First-principles data

MnPoO3 [#62] | r2SCAN+U with spin-orbit coupling | canting angle: 1.68 deg | canting-induced net magnetic moment per magnetic atom: 0.140 μ_B
MnSO4 [Cmcm] | r2SCAN+U with spin-orbit coupling | canting angle: 0.10 deg | canting-induced net magnetic moment per magnetic atom: 0.009 μ_B
Fe2O5 [#97] | r2SCAN+U with spin-orbit coupling | canting angle: 0.34 deg | canting-induced net magnetic moment per magnetic atom: 0.028 μ_B
LaCrO3 [Pnma] | r2SCAN+U with spin-orbit coupling | canting angle: 0.78 deg | canting-induced net magnetic moment per magnetic atom: 0.037 μ_B